Simulation summary

| Formula | Symmetry | System | Theory | Remark | Result |
|---|---|---|---|---|---|
| Ta-substituted NiAl(100) (Al-terminated, one Al → Ta, site depth 5.7 Å) | - | - | rev-vdW-DF2 | this method missed its lab check on pure metals; the clean slab may be magnetic | E_sub (Ta replacing Al, solid Ta and Al as references) 1.50 eV |
| m-HfO2 | - | Sc at the Hf position neighboring H in an interstitial position, charge +1, spin 1/2, about C1 symmetry, nucleus: Sc with 7 O at 2.10 to 2.27 Å and 1 H at 2.27 Å, part of the defect, 2.27 Å from the atom with the most spin | HSE06 hybrid DFT | not checked against measurements | scandium-45 quadrupole coupling constant (QCC) 10.5 MHz; η_EFG 0.74 |
| In_6 cluster on the clean InP(110) surface | - | lowest-energy flat-lying configuration | r2SCAN+rVV10 | the flat form isn't level | shortest intracluster In–In distance 2.80 angstrom; shortest adsorbate–P(surface) distance 2.56 angstrom; Bader net charge on the supported cluster (positive = electron-deficient) 1.57 e; Σm_Hirshfeld over the cluster atoms (spin only) 0.0 Bohr magnetons; adhesion energy relative to the free cluster frozen in its supported geometry (positive = bound) 7.78 eV |
| AlN:Mg,Zr (16.7 and 16.7 cat%, respectively), layered hexagonal structure with the layers fixed flat | - | Al32Mg8Zr8N48 SQS supercell, one configuration, coherent with wurtzite (0001) at +1% biaxial strain | DFT-LDA | the same calculation in HSE06 missed its lab check | calculated band gap Eg (counting any defect levels) 0.6 eV |
| BiSbTe3 | No. 10 | Be at the Sb position, ordered phase of the alloy, optimal growth conditions for incorporation, chemical potentials of -0.92 eV (Be) and -0.33 eV (Sb) relative to their elemental references | r2SCAN+rVV10 with HSE06 band edges + a hydrogenic model with r2SCAN's band mass | an unsure finite-size correction; not checked against measurements | formation energy at the VBM for charge state 0 1.03 eV |
| H-terminated Si0.5Ge0.5(100)-(2×1) with one H per dimer atom | - | reaction Si-H* + InMe3 → Si-InMe2* + CH4 (ligand exchange on a hydrogen-ended surface), 1.22 nm² surface cell | transition-state theory on ωB97M-V//r2SCAN+rVV10 | not checked against measurements; one random arrangement of the alloy | log10 of the surface reaction rate constant in s⁻¹, starting from the adsorbed state, at 300 °C 0.6; log10 of the surface reaction rate constant in s⁻¹, starting from the adsorbed state, at 400 °C 2.4 |
| Cl diffusion along the Σ5 (310)[001] symmetric tilt grain boundary in bcc W | - | - | r2SCAN meta-GGA | this method missed its lab check | E_seg relative to the most stable bulk W site (negative = bound) -2.18 eV |
| polar Pca2₁ phase of ZrO2 with 3.12 cat.% La and 3.12 cat.% V | - | zero stress, single Zr30LaVO64 SQS, homogeneous polarization switching via Pbcm, O ions crossing the cation planes | HSE06 on r2SCAN+rVV10 geometries | - | calculated band gap Eg (at the transition state) 3.2 eV |
| the first transition state in the aqueous cleavage of the Si-Si bond of Si(OH)3-Si(SiH3)2GeH3 (a cluster model of SiGe) by F⁻ | - | 3 further explicit waters, etchant at 1 mol/L, associative path; at this point: Si-F forms | B3LYP-D4/C-PCM | - | d(Si–Si) for the bond to the leaving group 2.337 angstrom; absolute value of the imaginary frequency 141 cm^-1; d(Si–F) of the forming bond 2.233 angstrom; angle between the forming bond and the leaving-group bond 80 deg |
| 4H-SiC | P63mc | Al on Si's site next to Be on Si's site, 4H polytype, charge 0, spin 1/2, on the hexagonal site of Si and the quasi-cubic site of Si, about Cs symmetry, nucleus: Si with 4 C at 1.87 to 1.90 Å, 1.87 Å from the atom with the most spin, mean of 2 alike, the higher in isotropic coupling's size of 2 such | PBEsol on HSE06 geometries | the ground state is unsure; a mean over unlike nuclei or directions; may be spin-contaminated; the isotropic part lacks core polarization | isotropic ²⁹Si hyperfine parameter A_iso 8.58 MHz; b(²⁹Si) (A∥ = a + 2b) 0.12 MHz |
| Si | - | Te at a substitutional site neighboring C in an interstitial position, total magnetic moment 1 μB for q = +1 and 0 μB for q = 0 | HISS | from an extrapolated curve; such barriers missed their lab check, and real ones can be far lower | hole capture barrier Eb (classical, CCD, initial charge state q = 0) 1.56 eV |
| bare In0.5Ga0.5As(110) slab | - | recoil ejection of Ga from the surface, 1.46 nm² cell at 0 K, Ga with 3 Ga-As bonds to the surface lying 0.84 Å below the highest atom, kick at 25° from the outward normal and a random open azimuth | r2SCAN molecular dynamics | not checked against measurements | estimated residual outward kinetic energy of Ga after escape, for a recoil energy of 7.027 eV 0.07 eV; estimated residual outward kinetic energy of Ga after escape, for a recoil energy of 7.603 eV 0.60 eV; estimated residual outward kinetic energy of Ga after escape, for a recoil energy of 9.368 eV 2.03 eV |